First-principles data

According to r2SCAN, BaSr2Cu4 in Immm (on the lattice of BaSr2Ag4) has a calculated band-gap energy of 0.0 eV. According to PET-OMat-S (machine-learned potential), Ni7Ag in Fmm2 (remark: without LO-TO splitting) has a maximum zone-center phonon frequency (no LO-TO splitting) of 300 1/cm. According to PBEsol, Sn2BiPSe5 in Cmc21 has a ΔH_f of -0.2 eV per atom. At the OFR2 level, CrMoP2 in P-6m2 (P-6m2 order with 6% unlike pairs) (remark: doubtful: it includes the strain energy of another functional's geometry) shows an energy difference ΔE with respect to the P-6m2 arrangement having 12% dissimilar-atom pairs of 3.023 meV atom⁻¹. At the SevenNet-l3i5 (machine-learned potential) level, Pt2PdMn3 in P3m1 (remark: not the ground state; without LO-TO splitting) shows a maximum zone-center phonon frequency (no LO-TO splitting) of 429 1/cm. At the r2SCAN level, CsRbOsCl4Br2 in I-4m2 shows a magnetic moment of 0.2 μ_B/atom. At the EAM (force field) level, PtCo2Pd in P3m1 shows a mean atomic volume of 13 Å^3/atom. At the LDA level, In3GaSe3S in R3m (+3.6% shear strain between [11-20] and [0001]) shows a conduction-band effective mass of 0.08 m0. At the SG4 level, carbon diselenide in Pbcn (at 6 GPa) shows a conduction-band effective mass of 0.55 m0. According to rev-vdW-DF2, ordered Cs0.5K2.5P in P3m1 (remark: doubtful: it includes the strain energy of another functional's geometry) has a ΔH_f of -0.3 eV per atom. According to MACE-MPA-0 (machine-learned potential), strontium trisulfide in P-421m has a lowest q = 0 optical phonon frequency ν_opt (minus sign if imaginary) of 51.27 1/cm. At the r2SCAN level, NbVO5 in Cc (+3% uniaxial strain along [010], other dimensions held) shows a harmonic mean of the directional hole effective masses of 2.468 m0, an energy relative to the unstrained structure of 5.530 meV atom⁻¹ and a σ (uniaxial, tension positive) of 5.689 GPa. At the HSE06 level, NbP2 in P6/mmm shows a calculated band-gap energy of 0.0 eV. According to PBEsol, K2NiF4-type dicalcium germanate (+0.75% biaxial strain in the (100) plane) has a harmonic mean of the directional hole effective masses of 1.231 m0, a median optical excitation energy of 8.788 eV, an energy relative to the unstrained structure of 1.127 meV atom⁻¹ and a mean in-plane stress (negative in compression) of 2.359 GPa. According to LDA, Ta2GeSeTe in P3m1 has a DOS near E_F (about ±0.2 eV) of 0.296 states/eV per atom. At the SevenNet-0 (machine-learned potential) level, NbMn8Fe3 in P3m1 (remark: without LO-TO splitting) shows a maximum zone-center phonon frequency (no LO-TO splitting) of 318 1/cm.